Simulation summary

beta-trisilicon tetranitride, substitutional oxygen impurity at the nitrogen site complexed with a substitutional germanium impurity at the silicon site, charge +1, on the N site with 3 Si at 1.73 Å
functional: r²SCAN
remark: such values missed their lab check
ΔEB(N 1s) w.r.t. perfect bulk (initial-state approx., 1 atom, 2.2 Å from defect center): 0.93 eV
mean initial-state N 1s binding energy shift of 2 atoms at 2.3 Å from the defect centre, relative to the pristine crystal: 0.92 eV
mean initial-state Si 2p binding energy shift of 2 atoms at 2.4 Å from the defect centre, relative to the pristine crystal: 1.19 eV
ΔEB(N 1s) w.r.t. perfect bulk (initial-state approx., 1 atom, 2.8 Å from defect center): 0.81 eV
mean initial-state N 1s binding energy shift of 2 atoms at 3.0 Å from the defect centre, relative to the pristine crystal: 0.57 eV
ΔEB(Si 2p) w.r.t. perfect bulk (initial-state approx., 1 atom, 3.1 Å from defect center): 0.44 eV

wurtzite gallium mononitride, substitutional tin impurity at the gallium site complexed with a substitutional oxygen impurity at the nitrogen site, charge 0
functional: r²SCAN
remark: such values missed their lab check
mean initial-state N 1s binding energy shift of 2 atoms at 2.9 Å from the defect centre, relative to the pristine crystal: -0.09 eV
initial-state N 1s ΔBE referenced to the defect-free host (1 atom, distance to defect center 3.0 Å, algebraic minimum over 2 nonequivalent sites at that distance): -0.23 eV
N 1s BE shift vs. defect-free bulk in the initial-state approximation (single atom 3.0 Å from the defect centre, higher-valued of 2 environments at this distance): 0.27 eV
mean initial-state N 1s binding energy shift of 2 atoms at 3.2 Å from the defect centre, relative to the pristine crystal: 0.17 eV
mean initial-state N 1s binding energy shift of 2 atoms at 3.5 Å from the defect centre, relative to the pristine crystal: -0.06 eV
mean initial-state N 1s binding energy shift of 2 atoms at 3.7 Å from the defect centre, relative to the pristine crystal: -0.23 eV